Simulation summary

## magnesium selenide MgSe₂ in C2/m, No. 12, (010) surface, film 8.9 angstroms in thickness
HISS+SOC results
ionization energy: 5.6 eV

## ZrTe2 in C2/m, (010) surface, 3.9 Å film
vdW-DF3-opt1 results
ionization energy: 5.1 eV